At the r²SCAN+rVV10 level, a free-standing (101) film of 6 cation layers cut from tetragonal (P42/nmc) ZrO2 (indexed on a 3.6 × 3.6 × 5.2 Å cell, bare, doped with 1 Hf for Zr per 45 Å² cell, dopants in the outermost cation layer) (remark: not checked against measurements) shows a mean effective coordination number of Hf of 6.0, a mean bond length of Hf of 2.143 Å, a mean Bader charge of Hf of 2.64 e and a mean change in the bond vectors far from the dopants of 0.01 Å.